Simulation summary

Q: What does PBEsol give for substitutional Nb on the Hf site in an a-HfO₂/a-SiO₂ stack between TiN(001) electrodes with an excess of 1.7 O per nm² (2.6 Å from the outer electrode plane, interface 1 (a-HfO₂), nearest neighbours 1 N + 6 O, 8.6×10¹³ per cm²) (remark: one site in one model)?
A: The number of Bader electrons that the electrode gains from the defect is 0.00 and the Bader charge of the Nb atom is 2.36 e.

Task: estimate the LAK result for the Si_Hf substitutional defect in the TaC(001)/m-HfO₂(001)/TaC(001) heterostructure (3.2 Å from the electrode's outer plane at interface 1, in the monoclinic HfO2, at a site bonded to 1 C + 5 O, 7.5×10¹³ per cm²) (remark: one site in one model; the defect moves or rebonds away from this site; includes another atom's leaving its site).
Answer: number of Bader electrons that the electrode gains from the defect -0.79 and Bader charge of the Si atom 2.01 e

Task: estimate the HSE06 result for Nb doping on the Al site in an amorphous Al₂O₃ capacitor stack with Ru(0001) electrodes on both sides (distance to the outermost electrode plane 2.1 Å, interface 1, neighbours: 3 O, 2 Ru, sheet density 10.5×10¹³ cm⁻²) (remark: one site in one model; run without spin).
Answer: number of Bader electrons that the electrode gains from the defect 0.20 and Bader charge of the Nb atom 1.98 e

Task: estimate the HSE06 result for N in place of O in the a-HfO₂ stack between TiN(001) electrodes (3-fold Hf-coordinated site in a-HfO₂, 4.5 Å from the electrode's outermost plane at interface 1, 8.6×10¹³ cm⁻²) (remark: one site in one model; the defect moves or rebonds away from this site).
Answer: number of Bader electrons that the electrode gains from the defect -0.39, length of the N atom's shortest bond, to Hf 2.040 Å and Bader charge of the N atom -1.74 e

Q: What does LAK give for N on O's site in a stack of amorphous SiO2 between TaN(001) electrodes with 4.0 more O per nm² (9.5 Å from the electrode's outer plane at interface 1, in the amorphous SiO2, at a site bonded to 2 Si, 8.0×10¹³ per cm²) (remark: one site in one model; a level is partly filled, so the charge isn't a whole one)?
A: The number of Bader electrons that the electrode gains from the defect is -0.32 and the Bader charge of the N atom is -2.21 e.